Simulation summary

An Al atom (bonded to 4 O at 1.74 to 1.81 Å; 1.4 Å into the amorphous Al2O3 from the interface) in a stack of a-Al₂O₃ on a-InGa₃Zn₂O₈ was studied in HSE (remark: one small model of the interface), where its intrinsic-atomic-orbital (IAO) charge of Al (ground state) equals 1.32 e.
Within HSE, an Al atom (bonded to 4 O at 1.71 to 1.81 Å; 3.6 Å from the defect's centre; 0.3 Å into the amorphous Al2O3 from the interface) at interstitial H (charge -1; 1.5 Å into the amorphous Al2O3 from the interface) in a stack of a-Al₂O₃ on a-SiO₂ (remark: one small model of the interface) is found to have an intrinsic-atomic-orbital (IAO) charge of Al (ground state) of 1.39 e.
An Al atom (bonded to 5 O at 1.78 to 1.95 Å; 1.9 Å into the amorphous Al2O3 from the interface) in a stack of a-Al₂O₃ on a-InGaZnO₄ was studied in HSE (remark: one small model of the interface), where its intrinsic-atomic-orbital (IAO) charge of Al (ground state) equals 1.31 e.
Within HSE06 on HSE06+D3(BJ) geometries, an Al atom (bonded to 6 O at 1.84 to 2.04 Å; 6.1 Å into the amorphous Al2O3 from the interface) in a stack of a-Al₂O₃ on monolayer WSe₂ (remark: one small model of the interface) is found to have an intrinsic-atomic-orbital (IAO) charge of Al (ground state) of 1.27 e.
An Al atom (bonded to 5 O at 1.81 to 1.98 Å; 5.6 Å into the amorphous Al2O3 from the interface) in a stack of a-HfO₂ on a-Al₂O₃ was studied in HSE (remark: one small model of the interface), where its intrinsic-atomic-orbital (IAO) charge of Al (ground state) equals 1.32 e.
An Al atom (bonded to 5 O at 1.82 to 1.93 Å; 0.4 Å into the amorphous Al2O3 from the interface) in a stack of amorphous ZrO2 on amorphous Al2O3 was studied in HSE (remark: one small model of the interface), where its intrinsic-atomic-orbital (IAO) charge of Al (ground state) equals 1.27 e.
Within HSE06 on HSE06+D3(BJ) geometries, an Al atom (bonded to 4 O at 1.85 to 1.98 Å and 1 Sn at 2.66 Å; 0.6 Å into the amorphous Al2O3 from the interface) in a stack of SnO(001) with an amorphous Al₂O₃ overlayer (remark: one small model of the interface) is found to have an intrinsic-atomic-orbital (IAO) charge of Al (ground state) of 1.04 e.
Within HSE, an Al atom (bonded to 3 N at 1.85 Å; 2.1 Å from the defect's centre; 1.2 Å into the Al0.25Ga0.75N from the interface at the N face (000-1) of GaN) at an N vacancy (charge +1; 0.9 Å into the GaN from the interface at the N face (000-1) of GaN) in a stack of pseudomorphic Al₀.₂₅Ga₀.₇₅N layer on a GaN(0001) substrate (remark: one small model of the interface; the alloy is an ordered stand-in) is found to have an intrinsic-atomic-orbital (IAO) charge of Al (ground state) of 1.01 e.
An Al atom (bonded to 4 O at 1.77 to 1.89 Å; 1.3 Å from the defect's centre; 2.1 Å into the amorphous Al2O3 from the interface) at an O vacancy with added 2 H (charge +2; 1.4 Å into the amorphous Al2O3 from the interface) in a stack of a-Al₂O₃ on a-InGaZn₄O₇ was studied in HSE (remark: one small model of the interface; includes a wider rearrangement of the stack), where its intrinsic-atomic-orbital (IAO) charge of Al (ground state) equals 1.31 e.
Within HSE, an Al atom (bonded to 6 O at 1.85 to 2.02 Å; at the interface) in a stack of amorphous Al2O3 on β-Ga2O3(-201) (remark: one small model of the interface; the glass has partly ordered) is found to have an intrinsic-atomic-orbital (IAO) charge of Al (ground state) of 1.27 e.
An Al atom (bonded to 5 O at 1.83 to 1.97 Å; 1.7 Å into the amorphous Al2O3 from the interface at the Ga face (0001) of Al0.25Ga0.75N) in a stack of (0001) Al₀.₂₅Ga₀.₇₅N capped with Al₂O₃ was studied in HSE (remark: one small model of the interface; the glass has partly ordered), where its intrinsic-atomic-orbital (IAO) charge of Al (ground state) equals 1.33 e.
An Al atom (bonded to 6 O at 1.78 to 2.25 Å; 4.3 Å into the amorphous Al2O3 from the interface) in a stack of Al₂O₃-covered, gallium-terminated GaAs(001) was studied in HSE (remark: one small model of the interface), where its intrinsic-atomic-orbital (IAO) charge of Al (ground state) equals 1.30 e.